Calculated properties

1. (10-10) magnesium silicon nitride surface in No. 166, 4.9-Å-thick slab: DFT (PBEsol) surface energy 2.41 J/m²
2. (11-20) ordered PbS0.2Se0.4Te0.4 surface in No. 160, 8.8-Å-thick slab: DFT (PBEsol) surface energy 0.34 J/m²
3. (0001) Mo2WNb2 surface in No. 166, 13.8-Å-thick slab: r2SCAN meta-GGA (remark: doubtful: it includes the strain energy of another functional's geometry) surface energy 3.49 J/m²
4. (110) platinum surface in No. 225, 9.7-Å-thick slab: DFT (PBEsol) surface energy 2.29 J/m² [observed: Pt (Fm-3m): mean surface energy 2.28 J/m² (solid at melting point)]
5. (11-20) Al3NPAs surface in No. 156, 5.5-Å-thick slab: DFT (PBEsol) surface energy 0.65 J/m²
6. Cs2CuNbSe4 in Fddd, (100) surface, 7.1 Å film: MACE-MPA-0 (machine-learned potential) surface energy 0.65 J/m²
7. (001) rock-salt scandium antimonide surface in No. 225, 14.7-Å-thick slab: PET-OMAD-S (machine-learned potential) surface energy 0.63 J/m²
8. (11-20) ordered Cd0.5Hg0.5Te surface in No. 156, 9.2-Å-thick slab: PBE+D3 surface energy 0.25 J/m²
9. (11-20) silicon carbide surface in No. 187, 6.2-Å-thick slab: PET-OMat-S (machine-learned potential) surface energy 2.06 J/m² [observed: SiC (hexagonal, P63mc): mean surface energy 3 J/m²]
10. (11-20) TiWC2 surface in No. 187, 7.2-Å-thick slab: RPBE (remark: doubtful: it includes the strain energy of another functional's geometry) surface energy 2.00 J/m²
11. BaSb2O6 in P-31m, (11-20) surface, 10.8 Å film: MACE-MPA-0 (machine-learned potential) surface energy 0.95 J/m²
12. (110) CrWN2 surface in No. 107, 7.8-Å-thick slab: DFT (PBE) (remark: doubtful) surface energy 1.42 J/m²
13. (11-20) VSiC2 surface in No. 156, 6.2-Å-thick slab: DFT (PBEsol) surface energy 2.41 J/m²
14. fluorite CdF2 in Fm-3m, (110) surface, 5.6 Å film: DFT-LDA surface energy 0.78 J/m²
15. In2BPSb2 in P3m1, (11-20) surface, 8.4 Å film: r²SCAN+SOC (remark: doubtful: it includes the strain energy of another functional's geometry) surface energy 0.37 J/m²
16. (110) ordered Hf0.5Ti0.5Si2 surface in No. 22, 4.3-Å-thick slab: DFT (PBE) surface energy 1.83 J/m²
17. (001) monoclinic zirconium dioxide surface, 10.4-Å-thick slab: r2SCAN meta-GGA (remark: doubtful: it includes the strain energy of another functional's geometry) surface energy 1.55 J/m² [observed: ZrO2 (monoclinic, P21/c): mean surface energy 1.9 J/m² (surface enthalpy, derived from experimental data)]
18. InAl3 in P63/mmc, (0001) surface, 10.3 Å film: AM05 (remark: doubtful: it includes the strain energy of another functional's geometry) surface energy 0.70 J/m²
19. (11-20) Ga2Ca surface in No. 194, 4.5-Å-thick slab: r2SCAN meta-GGA (remark: doubtful: it includes the strain energy of another functional's geometry) surface energy 1.06 J/m²
20. (11-20) lithium bismuthate surface in No. 167, 8.2-Å-thick slab: SevenNet-0+D3(BJ) (machine-learned potential) surface energy 1.25 J/m²
21. (100) NiPtGe2 surface in No. 31, 5.4-Å-thick slab: vdW-DF-cx (remark: doubtful: it includes the strain energy of another functional's geometry) surface energy 1.65 J/m²
22. (010) Pd3Rb2Se4 surface in No. 70, 11.1-Å-thick slab: DFT (PBE) (remark: doubtful: it includes the strain energy of another functional's geometry) surface energy 0.70 J/m²
23. (10-10) ε-iron surface, 12.8-Å-thick slab: DFT (PBE) (remark: doubtful) surface energy 3.28 J/m² [observed: Fe (phase not stated): mean surface energy 2 J/m² (at elevated temperature)]
24. (100) SnCuAg2 surface in No. 31, 6.9-Å-thick slab: optB88-vdW (remark: doubtful: it includes the strain energy of another functional's geometry) surface energy 0.84 J/m²
25. GeC5 in P3m1, (11-20) surface, 8.3 Å film: r2SCAN meta-GGA surface energy 0.81 J/m²
26. (110) zinc-blende gallium antimonide surface in No. 216, 6.5-Å-thick slab: DFT (PBEsol) surface energy 0.59 J/m²
27. (100) LMP surface in No. 82, 9.7-Å-thick slab: PET-OMat-S (machine-learned potential) surface energy 0.60 J/m²
28. (0001) rh-indium(III) oxide surface, 4.9-Å-thick slab: LAK (remark: doubtful: it includes the strain energy of another functional's geometry) surface energy 1.45 J/m²
29. (100) ordered Hf0.5Ti0.5O2 surface in No. 5, 9.7-Å-thick slab: DFT (PBE) surface energy 0.97 J/m²
30. (100) niobium diarsenide surface in No. 12, 8.2-Å-thick slab: DFT-LDA (remark: doubtful: it includes the strain energy of another functional's geometry) surface energy 1.68 J/m²
31. LaNi2P2 in I4/mmm, (100) surface, 4.0 Å film: r2SCAN meta-GGA surface energy 1.34 J/m²
32. (11-20) InAuTe2 surface in No. 156, 4.6-Å-thick slab: PET-OMat-S (machine-learned potential) surface energy 0.09 J/m²